(0001) Pt2Ga3 surface in P-3m1, no. 164, 10.5 Å thin film / PBE / workfunction: 4.3 eV
(11-20) InAlCTe surface in R3m, no. 160, 5.8 Å thin film / PBE / CBM depth below vacuum: 4.3 eV
(110) alpha-WB surface in I41/amd, no. 141, 5.6 Å thin film / r²SCAN (remark: doubtful: it includes the strain energy of another functional's geometry) / surface energy per unit area: 2.7 J/m2
Sb2SSeTe in R3m / r2SCAN+D4 / hole effective mass (harmonic mean over directions): 0.596 m0
Ta2Nb2C3N in P3m1, no. 156 / PBEsol / crystallographic density Dx: 11.46 g/cc / mean NN distance: 2.196 angstrom / lattice constant a: 3.050 angstrom / c: 10.75 angstrom / mean nearest-neighbour (NN) distance of nitrogen for a coordination number of 6: 2.242 angstrom / mean nearest-neighbour (NN) distance of carbon for a coordination number of 6: 2.206 angstrom
L-SbOF in Pnma, neutral Sb vacancy, 24-atom cell / PBE+D3(BJ) / net spin magnetization integrated over the cell: 0.999 μ_B / maximum local spin moment: 0.266 μ_B
(001) rutile CrO2 surface in P42/mnm, no. 136, 7.2 Å thin film / PBEsol / workfunction: 5.9 eV
FeNiSi in Cmcm, no. 63 / PBEsol (remark: not the ground state) / crystallographic density Dx: 7.394 g/cc / mean NN distance: 2.345 angstrom / lattice constant a: 3.893 angstrom / lattice constant b: 8.443 angstrom / c: 3.898 angstrom / mean nearest-neighbour (NN) distance of iron for a coordination number of 14: 2.568 angstrom
rock-salt BaO in Fm-3m / PBE / lattice constant a: 5.574 angstrom / crystallographic density Dx: 5.882 g/cc / mean NN distance: 2.787 angstrom / mean nearest-neighbour (NN) distance of barium for a coordination number of 6: 2.787 angstrom [observed: a = 5.539 Å (NaCl type, 298 K), density 6.02 g/cm³ (halite type)]
Cu3Zn in Pmmm / PBEsol / heat of formation: -0.1 eV/atom [observed: Cu3Zn (phase not stated): formation enthalpy -30.1 kJ/mol (298 K)]
Au4N3Cl3 in C2, no. 5 / PBE / heat of formation: 0.8 eV/atom
Hf2Te3S3, Te-site I (I_{Te}) (site 3 of 3) in a sheet, biaxial ε∥ = +1%, doping level 1 in 12 / PBE (remark: doubtful: it includes the strain energy of another functional's geometry) / substitutional energy: 0.0 eV
(100) Hf4ZrC5 surface in C2/m, no. 12, 18.9 Å thin film / PET-MAD-S 1.6 (machine-learned potential) / surface energy per unit area: 4.0 J/m2
HfZrN2 in P-6m2, (11-20) surface, 9.4 Å film / PET-OMAD-S (machine-learned potential) / surface energy per unit area: 2.5 J/m2
BeZnO2 in I-42d, neutral Zn vacancy, 32-atom cell / PBE / net spin magnetization integrated over the cell: 2 μ_B / maximum local spin moment: 0.356 μ_B
ZrTi2C3 in P-3m1, no. 164, neutral vacancy on the C sublattice (V_{C}) (next to 3 Ti and 3 Zr), supercell size: 24 atoms, reference: pure elements / PBE / formation energy E_f: 1.0 eV
Si3Ge7 in R3m, no. 160, neutral vacancy on the Si sublattice (V_{Si}) (site 3 of 3), cell size N_atoms = 40 / vdW-DF2 / computed energy of the lowest unoccupied state relative to the highest occupied state: 0.000 eV
Ba3LaAs2 in Immm, no. 71 / PET-OMAD-S (machine-learned potential) / heat of formation: -0.8 eV/atom
(110) GeSi3 surface in Cmcm, no. 63, 6.3 Å thick hydrogen-passivated film / PBEsol / CBM depth below vacuum: 3.5 eV
VS2 in P-3m1, no. 164, isolated sheet, 4L / LDA (VWN) / DOS near EF (about ±0.2 eV): 0.679 states/eV per atom
PdNiGeSi in Pmm2, no. 25 / r²SCAN / DOS near EF (about ±0.2 eV): 0.275 states/eV per atom / average band velocity magnitude at EF: 6.583 10⁵ m/s
(100) Ti4O5 surface in I4/m, no. 87, 6.6 Å thin film / PBE / DOS near EF (about ±0.2 eV): 0.396 states/eV per atom
Pt3Pd2 in R-3m, no. 166 / PBEsol / V/N: 15 Å³ per atom
RhCo in R-3m, no. 166, Co-site Ni (Ni_{Co}), 1/16 substitution / PET-OMat-S (machine-learned potential) / substitutional energy: -0.1 eV